{"compound": "ordered Ge0.5Si0.5O2 (100) surface", "space_group": "#113", "system": "slab thickness = 8.7 Å", "method": "HSE06@PBE", "ionization potential [eV]": 9.77}
{"compound": "beta-Si3N4 (0001) surface", "system": "slab thickness = 5.8 Å", "method": "LDA", "ionization potential [eV]": 6.48}
{"compound": "Ga3PAs2 (11-20) surface", "space_group": "#156", "system": "slab thickness = 7.9 Å", "method": "LDA", "ionization potential [eV]": 5.16}
{"compound": "wurtzite CdS (10-10) surface", "system": "slab thickness = 14.3 Å", "method": "revTPSS", "ionization potential [eV]": 5.92, "experimental value": "CdS (P63mc): ionisation energy 7.21 eV"}